Calculated properties

orthorhombic calcium bismuth oxide (CaBi2O4) (Imma), conduction-band electrons / HSE06+SOC / maximum PF/τ at 300 K: 9.4 ×10¹⁰ W/(m K² s) / maximum PF/τ at 600 K: 20 ×10¹⁰ W/(m K² s) / maximum PF/τ at 900 K: 25 ×10¹⁰ W/(m K² s)